First-principles data

Task: estimate the r²SCAN result for orthorhombic Al<sub>2</sub>GaIr<sub>2</sub>NiZr<sub>3</sub>(010) surface [Amm2, No. 38] (outermost layer Ir, subsurface Zr).
Answer: work function 4.03 eV

Task: estimate the r2SCAN with HSE06 band edges result for a F dopant on an O site in antiperovskite Na<sub>3</sub>OCl (under the most favorable growth conditions for the defect) (remark: further charges may be stable).
Answer: formation energy with Fermi level in mid gap -0.68 eV